Calculated properties

## WSeO6 (R-3)
EV93 results
hole effective mass (harmonic mean over directions): 2.473 m_0

## Bi₂HfOS₅Sr (No. 1)
DFT (r2SCAN) results
hole effective mass (harmonic mean over directions): 0.855 m_0
excess enthalpy over a mechanical mixture of R3 SrBi₂HfO₆ and R3 SrBi₂HfS₆: -16.26 meV/atom

## ordered LiYI₂.₅Br₁.₅ (No. 8)
DFT (LDA) results
remark: doubtful
hole effective mass (harmonic mean over directions): 1.045 m_0

## Al₂Ge₂O₈Sr (No. 147)
DFT (r2SCAN) results
remark: doubtful
hole effective mass (harmonic mean over directions): 5.878 m_0

## CaCdI4 (C2/m), sheet, 1 layer
rVV10 results
hole effective mass (harmonic mean over directions): 0.807 m_0

## NiO₈Pt₃ (No. 166), freestanding sheet, 1-layer slab
vdW-DF2 results
hole effective mass (harmonic mean over directions): 4.192 m_0

## Sc2SnGeSb2Te8 (Pm)
rev-vdW-DF2 results
hole effective mass (harmonic mean over directions): 0.246 m_0
excess enthalpy over a mechanical mixture of R3m ScSnSbTe₄ and R3m ScGeSbTe₄: 2.766 meV/atom

## Ac₂MgO₄ (No. 139)
DFT (LDA) results
hole effective mass (harmonic mean over directions): 1.482 m_0

## CaCl₂Cs₂I₂ (No. 139)
WC results
hole effective mass (harmonic mean over directions): 1.183 m_0

## H₃NbSe₆Ta₂ (No. 8)
mBEEF results
hole effective mass (harmonic mean over directions): 1.019 m_0

## W2MoS4Te2 (Cm), sheet, 2 layers
DFT (LDA) results
hole effective mass (harmonic mean over directions): 2.174 m_0

## ordered CaSe₀.₈Te₀.₂ (No. 87)
optB86b-vdW results
hole effective mass (harmonic mean over directions): 0.389 m_0

## Sr2CaIn4O9 (R32)
DFT-PBEsol results
remark: doubtful
hole effective mass (harmonic mean over directions): 1.536 m_0

## GeO (Imm2), sheet, 2 layers
hybrid DFT (HSE06) results
remark: doubtful
hole effective mass (harmonic mean over directions): 3.140 m_0

## GeO₄Sn₂Zn (No. 6)
rVV10 results
hole effective mass (harmonic mean over directions): 0.623 m_0
VRH shear modulus G: 15.07 GPa
Young's modulus (Voigt–Reuss–Hill average): 38.04 GPa
highest Γ-point phonon frequency of the simulation cell: 599.2 cm^-1
excess enthalpy over a mechanical mixture of Pm Sn₃ZnO₄ and Pm Ge₃ZnO₄: 4.282 meV/atom
Poisson's ratio (Hill): 0.262

## BaBi2O6 (P-31m)
DFT (r2SCAN) results
remark: doubtful
hole effective mass (harmonic mean over directions): 3.401 m_0

## Ga₂S₅ (No. 12)
r2SCAN+D3(BJ) results
remark: doubtful
hole effective mass (harmonic mean over directions): 0.905 m_0
Poisson's ratio (Hill): 0.210

## Cl₂FLa (No. 63)
PBEsol+D3(BJ) results
hole effective mass (harmonic mean over directions): 1.287 m_0

## AlBaGaTe₄ (No. 125)
DFT (r2SCAN) results
hole effective mass (harmonic mean over directions): 0.658 m_0

## Mg5Zn7Ge6O24 (P1)
DFT-PBEsol results
remark: doubtful
hole effective mass (harmonic mean over directions): 4.435 m_0

## AgInMgS₂Se (No. 8)
DFT (r2SCAN) results
remark: doubtful
hole effective mass (harmonic mean over directions): 1.037 m_0

## MoTe₂ (molybdenum ditelluride) (No. 187)
DFT (LDA) results
hole effective mass (harmonic mean over directions): 0.891 m_0

## BiK₆Na₆Sb₃ (No. 8)
DFT-PBEsol results
remark: doubtful: the gap is so narrow that the bands may be inverted
hole effective mass (harmonic mean over directions): 0.309 m_0

## HHgI (No. 1)
GLLB-SC results
remark: doubtful
hole effective mass (harmonic mean over directions): 3.700 m_0

## ordered YOBr₀.₅I₀.₅ (No. 99), freestanding sheet, 2 ML
DFT (LDA) results
hole effective mass (harmonic mean over directions): 0.465 m_0

## ordered In₀.₁₂₅Ga₀.₃₇₅Al₀.₅Sb₀.₁₂₅As₀.₈₇₅ (No. 1)
DFT (r2SCAN) results
hole effective mass (harmonic mean over directions): 0.182 m_0
excess enthalpy over a mechanical mixture of C2 InGa₃Al₄As₈ and C2 InGa₃Al₄Sb₈: 17.33 meV/atom

## Ca₂Cl₂Te (No. 164)
SCAN results
remark: doubtful
hole effective mass (harmonic mean over directions): 0.644 m_0

## Al₄InLiS₄Se₄ (No. 111)
DFT (r2SCAN) results
remark: doubtful
hole effective mass (harmonic mean over directions): 1.277 m_0

## SrCa5Ga4P8 (C2)
DFT (r2SCAN) results
hole effective mass (harmonic mean over directions): 0.332 m_0
excess enthalpy over a mechanical mixture of C2/c Sr₃Ga₂P₄ and C2/c Ca₃Ga₂P₄: 16.69 meV/atom

## Cu₂MgSiTe₄ (No. 31)
DFT (r2SCAN) results
hole effective mass (harmonic mean over directions): 0.359 m_0

## BaSrGeAs2 (P21)
DFT (r2SCAN) results
hole effective mass (harmonic mean over directions): 0.777 m_0
median photon energy of the optical transitions: 3.250 eV
excess enthalpy over a mechanical mixture of P21/c Ba₂GeAs₂ and P21/c Sr₂GeAs₂: 9.002 meV/atom

## InAsO4 (I41/amd)
DFT-PBEsol results
hole effective mass (harmonic mean over directions): 2.622 m_0
VRH shear modulus G: 55.40 GPa
Young's modulus (Voigt–Reuss–Hill average): 146.9 GPa
elastic tensor component C11: 212.1 GPa
elastic tensor component C12: 53.61 GPa